Simulation summary

Calculations on antifluorite dipotassium hexachlororhenate with PBE0@PBE yield a calculated bandgap energy of 3.34 eV. With LAK, we obtain for ordered Al0.25Ga0.75Bi (P-43m, #215) a calculated bandgap energy of 0.00 eV. Calculations on HfZrNi2Sn2 (R3m, #160) with GW (G0W0 from PBE) yield a calculated bandgap energy of 0.88 eV. Calculations on thorium titanate (C2/c, #15) (+1% axial strain along [010] at fixed cross-section) with HSE06 hybrid DFT yield a calculated bandgap energy of 4.90 eV. With PW91, we obtain for ordered ZnS0.25Se0.75 (R3m, #160) a calculated bandgap energy of 1.30 eV. Calculations on Ge2Sb2Se2Te3 (Cm) (+2.4% biaxial strain in the (001) plane, other dimensions held) with DFT-LDA yield a calculated bandgap energy of 0.00 eV. Calculations on Mo4S5Se3 (Cm) with HSE06@PBE yield a calculated bandgap energy of 1.15 eV. With optB88-vdW, we obtain for WSTe (Cm, #8) (uniaxially strained by -2.4% along [100]) a calculated bandgap energy of 0.79 eV. Calculations on Si2CGe (P3m1, #156) (uniaxially strained by -2.4% along [0001]) with LDA (VWN) yield a calculated bandgap energy of 0.00 eV. Calculations on RuNiAl2 (P4/mmm, #123) (ε_biax = +1.6% in the (001) plane) with PBEsol+SOC yield a calculated bandgap energy of 0.00 eV. Calculations on Sn2C3Si3 (Cm, #8) (uniaxially strained by +2.25% along [001]) with r2SCAN meta-GGA yield a calculated bandgap energy of 0.00 eV. Calculations on TiIrO4 (Cmmm, #65) (uniaxially strained by -1% along [001]) with TPSS yield a calculated bandgap energy of 0.00 eV.